DFT-PBE run on rock-salt scandium mononitride [Fm-3m, no. 225], under biaxial strain of +3% in the (111) plane finished: lowest zone-centre optic mode frequency (negative when imaginary) = 223.3 1/cm